Computed values

formula & space group & case & method & result & lab value \\
\hline
NaMnF$_{4}$ & C2/m, #12 & start: HSE06 & G0W0 from HSE06 & QP energy gap E$_{g}$ from HSE06-based G0W0 6.78 eV; smallest direct QP gap between same-spin bands from one-shot GW on HSE06 6.86 eV; splitting between majority- and minority-spin conduction band edges in HSE06-based G0W0 1.48 eV; VBM exchange splitting ΔE$_{ex}$ (G₀W₀/HSE06) 2.20 eV & - \\
Mg(OH)Cl & P6$_{3}$mc, #186 & - & rev-vdW-DF2 & E$_{f}$ -1.94 eV per atom & Mg(OH)Cl (phase not stated): formation enthalpy = -191.3 kcal/mol (298 K) \\
KAg3O2 & Ibam & - & r2SCAN & E$_{f}$ -0.51 eV per atom & - \\
Li$_{2}$CoCl$_{4}$ & Fd$\bar{3}$m, #227 & - & r2SCAN+U & calculated direct band gap 3.46 eV & - \\